DFT results

PBEsol predicts that Li diffusion along the Σ5 (310)[001] symmetric tilt grain boundary in fcc Rh (remark: the same calculation in r2SCAN missed its lab check; may depend on the cell's width) has a migration energy of the Li interstitial or interstitialcy along [001] of 1.70 eV and a migration energy of the Li interstitial or interstitialcy along [1-30] of 1.28 eV.